Simulation summary

- Bi1 Ge1 Sb1 Se4, two-dimensional (2D) nanosheet: PW91 electron affinity 4.83 eV
- ZnSn2O3, sheet: DFT (LDA) electron affinity 2.84 eV
- Ga3 S1 Se1 Te1, two-dimensional (2D) nanosheet: DFT-PBE electron affinity 3.65 eV
- BiSb3Se2Te4, sheet, +1% biaxial strain in its plane: HSE06@PBE electron affinity 4.44 eV